According to r2SCAN, a Ga atom (bonded to 4 O; 2.66 Å from the defect) at interstitial H (charge -1; as a hydroxyl; nearest metals Ga at 2.2 Å, In at 2.5 Å, Zn at 2.6 Å, Ga at 2.7 Å and Ga at 2.8 Å) in amorphous InGaZnO4 generated with a cooling rate of 3 K/ps (remark: not checked against measurements; a learned potential made the glass; it may ionize in a larger cell; metals trap two of the electrons, and in HSE06 such forms are almost never as stable as charge +1; includes a lasting rearrangement of the glass; without the cell's charged background, about 0.2 eV higher per unit of positive charge; with the core hole its sign may differ) has an initial-state Ga 1s core-level binding energy shift relative to the Ga average in the defect-free film of -0.04 eV and a Ga 1s binding energy shift in the initial-state approximation, relative to the same atom without the defect of 0.02 eV.